r²SCAN ΔSCF predicts that an O atom (neighbours In at 2.10 Å (which has 4 O), In at 2.17 Å (4 O), In at 2.18 Å (6 O), In at 2.25 Å (7 O); 2.7 Å from the defect) at an O vacancy (charge 0; the missing O was bonded to 4 In; nearest metals In at 1.7 Å, In at 2.2 Å, In at 2.4 Å, In at 2.8 Å and In at 3.3 Å) in a-InGaO (In:Ga = 3:1) (remark: not checked against measurements; a learned potential made the glass; it may ionize in a larger cell) has an O 1s binding energy relative to the average for oxygen in the defect-free film of 0.19 eV. rev-vdW-DF2 predicts that the band of the O-H stretch of weakly hydrogen-bonded OH bonded to Si (one mode per cell) at the reacting site after the step Zn-O-H* + Hf(NMe2)4 → Zn-O-Hf(NMe2)3* + HNMe2 (earlier: ZnMe2 binds at O-H and loses Me as CH4, then H2O replaces the grafted group's Me with OH, releasing CH4) on α-cristobalite SiO2(101) with 4.9 single silanols per nm² (1.6 nm² cell) (remark: not checked against measurements; the product may have lower forms) has an integrated IR absorption intensity per cell, polarised along the surface normal of 16 km/mol.